Simulation summary

Compound  System  Method  Remark  Energy of formation from SiH4(g) and H2(g) [eV]
SiH3SiH2 adsorbed on the Si-terminated Mo3Si(110) surface pre-covered by 7.4 Br nm⁻²  A = 1.35 nm²  RPBE//rev-vdW-DF2  the same calculation in rev-vdW-DF2 missed its lab check on clean surfaces; the layer rearranges into a higher form than its reference, and a lower one may exist; an adsorbed state may be short-lived  1.29